The (101) surface of U2N2Te (space group I4/mmm, no. 139) (11.0 Å thick film) was studied in PBEsol, where its vacuum work function equals 2.22 eV.
Within r²SCAN, the neutral point defect V_As (site 2 of 3) in GaAl6As7 (space group R3, no. 146) (cell size N_atoms = 56) is found to have a theoretical largest energy gap near the Fermi level of 0.921 eV and a theoretical ε(lowest unoccupied) − ε(highest occupied) of 0.145 eV.
A (100) film of ZrAu2 (about 7 Å thick, with Ag for the outermost Au) was studied in BLYP, where its vacuum work function equals 3.15 eV.
CsCuCdSe2 (space group Cmme) was studied in PBEsol, where its static relative permittivity equals 10.8.
Within SevenNet-l3i5 (machine-learned potential), MnCu2Ga (space group Fm-3m, no. 225) is found to have a volume of 13.1 Å3/atom.
Within HSE06, the (10-10) surface of Y6Ga2Al (space group P-62m, no. 189) (20.2 Å thick film) is found to have a theoretical band gap of 0.00 eV.
Within Stillinger-Weber (force field), Cd2Hg2ZnTe5 (space group I-4m2) (remark: without LO-TO splitting) is found to have an ω_max(Γ) of 257 cm^-1.
The neutral point defect Sc_In in Sc3Pt4In (space group R-3m, no. 166) (32-atom cell, μi = μi(pure element)) was studied in HSE06 (remark: doubtful: it includes the strain energy of another functional's geometry), where its energy of formation equals -1.06 eV.
Within HSE06, the (001) surface of Pd5Se4 (space group P21/c, no. 14) (10.8 Å thick film) is found to have a theoretical band gap of 0.00 eV.
The (100) surface of Au2Zn2In (space group P4/mbm) (3.9 Å film) was studied in SG4 (remark: doubtful), where its vacuum work function equals 4.23 eV.
Within HISS, the (100) surface of NbNiAs (space group Pnma, no. 62) (12.5 Å thick film) is found to have a vacuum work function of 5.20 eV.
Mg6Sc6ZrTi2 (space group Fmmm) was studied in PBEsol, where its formation enthalpy equals -0.02 eV atom⁻¹.
The (100) surface of EuNiGe3 (space group I4mm, no. 107) (4.3 Å thick film) was studied in r²SCAN, where its spin polarisation in the vicinity of the Fermi level equals 27.25 % and its largest atomic spin magnetic moment equals 6.870 μ_B.
Within PBEsol, the point defect Fe_In in antiperovskite Ti3InN (1-in-8 replacement) (remark: doubtful: the moment doesn't fit the electron count, so bands are partly filled on this k-mesh) is found to have a theoretical ε(lowest unoccupied) − ε(highest occupied) of 0.000 eV.
Within r²SCAN, the neutral point defect C_i in RhZn2Ga (space group P63/mmc, no. 194) (32-atom cell, μi = μi(pure element)) (remark: doubtful) is found to have an energy of formation of 1.94 eV.
Within HISS, Cd3Zn2Se2Te3 (space group R3m, no. 160) is found to have a theoretical direct gap Eg,dir of 1.517 eV.